First-principles data

compound & symmetry & case & theory & remark & result \\
\hline
amorphous In-Ga-Zn-O (In:Ga:Zn = 4:2:3) & - & In atom (bonded to 6 O at 2.13 to 2.30 Å), pristine structure from quench run 4 & r2SCAN with semicore states & such values missed their lab check, which had only other elements; a learned potential made the glass & QCC C_Q for In-115 -209 MHz \\
the gas-phase dissociative ionization e⁻ + POF3 → POF2⁺ + F + 2 e⁻ & - & - & r2SCAN-D4//ωB97X-D3(BJ) & not checked against measurements & thermochemical threshold Eth(0 K) 16.03 eV \\
amorphous In-Ga-Zn-O (In:Ga:Zn = 3:1:1) & - & O atom (bonded to 4 In at 2.14 to 2.20 Å), pristine structure from quench run 2 & r2SCAN with semicore states & such values missed their lab check; a learned potential made the glass; the sign means little, as η is near 1 & ¹⁷O NMR quadrupolar coupling parameter C_Q -1.81 MHz \\
reactant-complex minimum on the gas-phase potential energy surface for HfI4 + SiH(OSiH3)3 → HfHI3 + SiI(OSiH3)3 & - & singlet; second reactant: a molecular model of a hydride; surface modeled: silica & ωB97X-D3(BJ) & - & Si–I distance (bond formed in the reaction) 3.64 Å; Mayer bond index of the Si-I bond that the reaction creates 0.03 \\
gas-phase dissociation InMeF → InF + CH3 & - & - & B2GP-PLYP-D3(BJ)//ωB97X-D3(BJ) & not checked against measurements & ΔE_diss(0 K) 0.41 eV \\
cyclopentadiene adsorbed on Rh(211) & - & - & r2SCAN+rVV10//rev-vdW-DF2 & the same calculation in rev-vdW-DF2 missed its lab check; the slab's lower magnetic state isn't used & ΔE_ads (negative for stable adsorption) -3.13 eV; formation energy referenced to gas-phase CH4 and H2 3.63 eV \\
BaCu2Sb2 & P4/nmm & r2SCAN structure & PBEsol + Boltzmann transport with a constant mean free path & not checked against measurements & orbital magnetoresistance with the field perpendicular to the current (three-axis average, field × mean free path = 100 T nm) 3.5 %; orbital magnetoresistance with the field perpendicular to the current (three-axis average, field × mean free path = 1000 T nm) 96 %; orbital magnetoresistance with field parallel to current (average of three axes, B times mean free path = 100 T nm) 0.89 %; orbital magnetoresistance with field parallel to current (average of three axes, B times mean free path = 1000 T nm) 11 % \\
CF2 adsorbate on a dried a-SiO2 slab with strained, exposed Si and 1.4 free OH groups/nm² & - & coverage 0.69 per nm², reacted: its C on 1 O and 1 Si, inserted into a surface bond, and in the surface 1 Si-O bond opened & ωB97M-V//r2SCAN+rVV10 & the same calculation in r2SCAN+rVV10 missed its lab check; one small patch, and a learned potential made the glass; the surface is metastable, as it has a lower form; other products may be lower & E_ads for reactive adsorption from the gas phase (negative if exothermic) -2.57 eV \\
the aqueous cleavage of the Ge-O bond of GeH2(SiH3)-OH (a cluster model of SiGe) by HF with H3O⁺ & - & 3 further explicit waters, etchant at 1 mol/L, its parts already together, associative path & ωB97M-V/SMD//B3LYP-D4 & this method missed its lab check; rough, as its top isn't a saddle & maximum Gibbs energy rise from the reactants or any minimum to a later transition state at 25 °C 26.0 kJ/mol; log₁₀(k_TST/s⁻¹) per bond (25 °C, [preassociated etchant] = 1 M) 8.2 \\
PtAl & P213 & free-standing 0.34 nm thick (110) film, 6 atomic layers, both faces Al-terminated and cut 0.65 Å above the next Al/Pt layer, 300 K, current along [001] & PBEsol on rescaled r2SCAN geometries & not checked against measurements & ballistic conductance per unit width G/W 4.84 G₀/nm; G_ballistic/A 1.09 ×10¹⁵ S/m²; ballistic G/A as a fraction of the bulk value 5.21; σ/σ_bulk (same constant τ) 6.46 \\
CoSi & P213 & S on Si's site & DFT (r2SCAN) & - & Ω_rel (supercell size: 216 sites) 1.0 Å3; minimum interatomic distance between the defect atom and Co 2.23 Å; Q_Bader(S), defect atom -0.69 e \\
SiH2Cl2 on clean Si(100)-p(2×2) with buckled dimers & - & coverage 0.85 per nm², reacted: split into SiH2Cl (on Si) and Cl (on Si), 1 Si-Cl bond opened & rev-vdW-DF2//r2SCAN+rVV10 & the same calculation in r2SCAN+rVV10 missed its lab check; other products may be lower & E_ads for reactive adsorption from the gas phase (negative if exothermic) -2.21 eV \\
β1-Mg3In & - & cell and coordinates from the r²SCAN meta-GGA & DFT (r2SCAN) & - & Sharvin conductance per unit area through the (0001) plane 0.584 ×10¹⁵ S/m²; Sharvin conductance per unit area through the (10-10) plane 0.573 ×10¹⁵ S/m²; Sharvin conductance per unit area through the (11-20) plane 0.577 ×10¹⁵ S/m²; Sharvin conductance per unit area through the (10-11) plane 0.577 ×10¹⁵ S/m² \\
interstitial O in a TaC(001)/m-HfO2(001)/TaC(001) stack & - & d = 2.1 Å from the electrode's outermost plane, interface 2, 7.5×10¹³ cm^-2 & hybrid DFT (HSE06) & one site in one model; not checked against measurements & E_f(EF,electrode) relative to molecular O2 -4.65 eV \\
reaction 2 NiCp2(g) + Si2H6(g) → Ni2Si(s) + cyclo[CH(SiH3)CHCHCHCH](g) + 3 CpH(g) & - & - & ωB97M(2) with measured sublimation enthalpies and rev-vdW-DF2's formation energy of the solid & the same calculation in ωB97M-V missed its lab check & reaction enthalpy at 298 K -1.70 eV \\
AlN with 8.33% cation-site Lu doping in the layered-hexagonal (h-BN-type) phase, layers held planar & - & -1% biaxial strain relative to the wurtzite phase's (0001) plane, one Al44Lu4N48 SQS cell & DFT (PBEsol) & not checked against measurements & energy referenced to the wurtzite film 440.1 meV per formula unit \\
(110)-oriented Mo with a (2×1) superstructure of O in threefold hollows (one O per two surface Mo atoms) & - & reaction Ru(dmbd)(CO)3 → Ru(dmbd)(CO)2* + CO* (Ru(dmbd)(CO)3 = tricarbonyl(2,3-dimethylbutadiene)ruthenium), 1.12 nm² periodic slab model & r2SCAN+rVV10 & not checked against measurements; the product is barely a minimum & ΔE_rxn (separated reactants → adsorbed products) -2.13 eV \\
pair of neutral Ni and Rh atoms in vacuum & - & most stable electronic state found, plus sign indicates excess positive charge on the Rh side & scalar-relativistic r2SCAN & - & dipole moment at R = 1.3 Å 1.82 D; dipole moment at R = 1.4 Å 1.53 D; dipole moment at R = 1.5 Å 0.62 D; dipole moment at R = 1.6 Å 0.68 D; dipole moment at R = 1.8 Å 0.57 D; dipole moment at R = 2 Å 0.48 D \\
3-layer stack of BN in Ab Bc Ab stacking & - & bottom-up stacking notation, uppercase anions & rev-vdW-DF2 with spin-orbit coupling & not checked against measurements & projected weight of the lowest-energy conduction band state on layer 2 from the bottom 67 %; projected weight of the lowest-energy conduction band state on layer 3 from the bottom 17 % \\
HCl adsorbed on fluorinated anatase TiO2(101), with 5.2 terminal F and 5.2 bridging F per nm² & - & 0.86 intact molecules per nm² & RPA+rSE@PBEsol//r2SCAN+rVV10 & not checked against measurements & binding energy to the surface (negative if bound) -0.22 eV \\
the reaction SiHCl3* → SiCl3* + H* on Ru(0001) & - & - & RPBE//rev-vdW-DF2 & not checked against measurements & ΔE_rxn (species adsorbed separately) -2.10 eV \\
bare W(110) slab & - & reaction Hf(NMe2)4 → C8H23HfN4* + H* (by C-H scission; Hf(NMe2)4 = tetrakis(dimethylamido)hafnium) at a full inhibitor layer of 3-hexyne (bound by hexyne → C6H9* + ½ H2; 3.4 per nm²), 1.48 nm² periodic slab model & r2SCAN+rVV10 & not checked against measurements; an unconfirmed saddle & apparent activation energy relative to the separated reactants 1.05 eV; Ea from the adsorbed state 1.79 eV; shift of the transition-state energy by the inhibitor, inhibited less uninhibited surface, each at its best site 4.67 eV \\
transition state in the aqueous cleavage of the Ti-N bond of Ti(OH)3-NHTi(OH)3 (a cluster model of the oxidised surface of a nitride of Ti) by water (helped by NH3) & - & 3 further explicit waters, etchant at 1 mol/L, hydrolysis; at this point: Ti-N breaks & ωB97M-V/SMD//B3LYP-D4 & - & Wiberg bond index of the Ti–N bond to the leaving group 0.07; IAO charge on the central Ti atom 1.51 e; charge of the departing N atom in the intrinsic atomic orbital basis -0.93 e \\
gas-phase dissociative electron attachment e⁻ + Fe(CO)4(NCMe) → Fe(CO)4⁻ + MeCN & - & NCMe: acetonitrile & ωB97M-V//ωB97X-D3(BJ) & not checked against measurements; the double hybrid and the other functionals disagree & thermochemical threshold Eth(0 K) -1.07 eV \\